First-principles data

monoclinic HfO2 [P21/c], Rh on Hf's site, net spin 1 μB at charge -4 and 0 μB at charge -5 by HISS (remark: one charge is never the lowest (negative U); the host also self-traps holes; such values missed their lab check) → emission FWHM at 0 K for hole capture in charge state -5 0.43 eV